First-principles data

Within RPBE on r2SCAN+rVV10 geometries, one Re atom on suspended single-layer 1T-ZrS2 with a closest-spaced pair of V_S, one per face (remark: the same calculation in r2SCAN+rVV10 missed its lab check; includes a lasting relaxation of the sheet; the empty opening is metastable) is found to have an E_sheet + E_free atom − E_sheet+atom at the most stable site of 4.80 eV, a saddle-point energy for permeation relative to the free atom of -3.51 eV, an energy relative to an adatom on the pristine sheet at its deepest site of -0.95 eV and a transition-state energy for passing through the sheet, relative to an adatom on the pristine sheet of 0.35 eV.
AlH3(N(CH3)3) adsorbed on Al/Ni-terminated NiAl(110) precovered with 3.0 Me-amd per nm² (1.64 nm² cell, Me-amd: N,N'-dimethylacetamidinate) was studied in rev-vdW-DF2, where its Al–N bond length in the adsorbate equals 2.06 angstrom, its C–N bond length in the adsorbate equals 1.48 angstrom and its Al–H bond length in the adsorbate equals 1.61 angstrom.
Within PBE0-D3(BJ) on r2SCAN+rVV10 geometries, one Ne atom in amorphous Al2SiO5 (remark: not checked against measurements; a learned potential made the glass) is found to have an energy barrier for permeation from the gas phase to the highest saddle point on the most favourable path through the glass, median across 5 simulation cells of 1.77 eV.
Within r2SCAN molecular dynamics, a recoiling Ga atom in GaSb (F-43m) (bonded to 4 Sb, 144-atom cell at 0 K, kicked along [1 1 0.17], 28° from pointing at a bonded neighbour, on a line that passes 0.5 Å from the Ga atom 4.3 Å ahead, one trajectory after a recoil of 11.9 eV) is found to have a ΔE_pot at 6.95 fs (relative to the pristine crystal) of 0.73 eV, a ΔE_pot at 8.97 fs (relative to the pristine crystal) of 1.26 eV, a ΔE_pot at 13.2 fs (relative to the pristine crystal) of 2.82 eV, a ΔE_pot at 17.86 fs (relative to the pristine crystal) of 4.71 eV, a ΔE_pot at 26.37 fs (relative to the pristine crystal) of 4.87 eV and a ΔE_pot at 38.72 fs (relative to the pristine crystal) of 2.66 eV.
Within HSE, Re on Al's site in α-Al2O3 (R-3c) (net spin 3 μB at charge +1 and 2 μB at charge 0) is found to have a (+1/0) thermodynamic transition level above the valence band edge of 4.75 eV and a (+1/0) thermodynamic transition level below the conduction band edge of 3.37 eV.
an isolated Bi adatom at a close-packed step edge of Cu(100) was studied in transition-state theory on PBEsol with r2SCAN+rVV10's prefactor (remark: the same calculation in r2SCAN+rVV10 missed its lab check on barriers), where its Γ_hop per path for step descent at 25 °C equals 1.1e-06 s⁻¹, its Γ_hop per path for step descent at 100 °C equals 0.0051 s⁻¹, its Γ_hop per path for step descent at 250 °C equals 75 s⁻¹ and its Γ_hop per path for step descent at 400 °C equals 15000 s⁻¹.
Within HSE, an As vacancy near the interface of Al2O3 on In0.5Ga0.5As(110) (9.1 Å into the In0.5Ga0.5As from interface 2, the lower (110) face of In0.5Ga0.5As against Al2O3, at a site bonded to 2 Ga + 2 In) (remark: one site in one model; this method missed its lab check) is found to have an isotropic hyperfine coupling constant A_iso of the 69Ga nucleus with the most spin density, charge state 0 of 2019.7 MHz.
Within harmonic transition-state theory on r2SCAN+rVV10//rev-vdW-DF2, the reaction MoCp2Cl2* → MoCpCl2* + (Cp)* on Mo(110) precovered with 14.3 Zn per nm² (1.75 nm² cell) (remark: the same calculation in rev-vdW-DF2 missed its lab check on clean surfaces' barriers; the path may rise further; only an estimate, as no saddle converged; may be too fast, as any rise to the separated fragments isn't counted) is found to have a 200 °C forward rate constant, log10(k/s⁻¹) of -2.0, a 300 °C forward rate constant, log10(k/s⁻¹) of 0.7, a 400 °C forward rate constant, log10(k/s⁻¹) of 2.6 and a reactive sticking coefficient at 300 °C (log10) of -3.5.
Within ωB97X-D3(BJ), an intermediate of the gas-phase protolysis HfI4 + (CH3)2NNH2 → Hf(CH3N(CH3)NH)I3 + HI (singlet state, with the old H-N and the new Hf-N as its only reacting bonds) is found to have a S − ΣS(free reactants) at 298 K, 1 bar of -162.1 J/(mol K) and a Hirshfeld charge of the first reactant fragment of -0.42 e.
a single In-for-Ti substitution 4.2 Å deep in the Si-terminated C49-TiSi2(021) slab (cell axes ordered a < c < b) was studied in RPBE on rescaled rev-vdW-DF2 geometries (remark: the same calculation in rev-vdW-DF2 missed its lab check on pure metals; the real surface would probably be partly covered by its own adatoms), where its substitutional incorporation energy (In source: gaseous InH3 minus 3/2 H2, Ti sink: crystalline Ti) equals 3.45 eV.
An O atom (bonded to 3 In and 1 Zn at 2.03 to 2.21 Å) in amorphous oxide of In and Zn in the atomic ratio 2:1 (defect-free quenched configuration #3) was studied in HSE06 on r2SCAN geometries (remark: such values missed their lab check; a learned potential made the glass), where its ¹⁷O quadrupolar coupling constant C_Q equals -2.37 MHz.
A Ga atom (bonded to 5 O; 2.71 Å from the defect) at an O vacancy holding two H (charge +2; as one H on metal and a hydroxyl; the missing O was bonded to 3 Ga; nearest metals Ga at 1.9 Å, Ga at 2.3 Å, Ga at 2.5 Å, Ga at 2.7 Å and Ga at 2.9 Å) in amorphous Ga2O3 was studied in HSE06 on r2SCAN geometries (remark: such values missed their lab check; a learned potential made the glass), where its ⁷¹Ga quadrupolar coupling constant C_Q equals 21.5 MHz.
Within r2SCAN+rVV10, perovskite (CaTiO3)_8 containing 6 Ca-site Nd and 6 Ti-site Al (single SQS realization in space group Pm, no external stress, a ≤ b ≤ c in the pseudocubic frame) (remark: this method missed its lab check) is found to have a soft phonon frequency for polarization along a of 179 cm-1, a soft-mode frequency along the b axis of 166 cm-1, a c-axis soft-mode frequency of 166 cm-1, an a-axis soft-mode contribution normalized to the a-axis ionic dielectric constant of 0.22, a soft-mode fraction of the ionic dielectric constant along b of 0.18 and a Δε_soft/ε_ion along c of 0.23.
Mn/Ru(0001) (single adatom, 1.5% biaxial compression) was studied in transition-state theory on RPBE with r2SCAN+rVV10's prefactor (remark: not checked against measurements), where its per-path rate constant for hopping in the lowest-barrier direction at 25 °C equals 9.4e+09 s⁻¹, its per-path rate constant for hopping in the lowest-barrier direction at 100 °C equals 2.8e+10 s⁻¹ and its per-path rate constant for hopping in the lowest-barrier direction at 250 °C equals 9.7e+10 s⁻¹.
Within r2SCAN molecular dynamics, one impact of a neutral 25 eV Ar atom on bare TiN(100) (incident along the normal, on a line that passes 1.08 Å from N at the top and 1.12 Å from Ti 0.2 Å below the top, slab at 0 K, depths below the host's highest atom, negative above it) (remark: one trajectory, not a mean) is found to have a depth of the impinging particle after 1.2 fs of simulation time of -3.92 angstrom, a depth of the impinging particle after 7.1 fs of simulation time of -3.27 angstrom, a depth of the impinging particle after 13 fs of simulation time of -2.62 angstrom, a depth of the impinging particle after 19 fs of simulation time of -1.97 angstrom, a depth of the impinging particle after 25.5 fs of simulation time of -1.33 angstrom and a depth of the impinging particle after 30.4 fs of simulation time of -0.97 angstrom.
Within r2SCAN+rVV10, a surface Ge atom (bonded to 3 Ge, and to O of the adsorbate; 1.7 Å below the adsorbate-free surface's top heavy atom) beside reacted CO (turned into CHO2 (with OH from the slab, on Ge)) on Ge(100)-(2×1), with one OH and one H on each dimer, and every OH on the same side of the row (coverage 0.78 per nm²) (remark: other products may be lower) is found to have a d_min(Ge–Ge) of 2.44 angstrom, a maximum bond distance r_max(Ge–Ge) of 2.50 angstrom and a length of the Ge-O bond to the adsorbed species of 1.88 angstrom.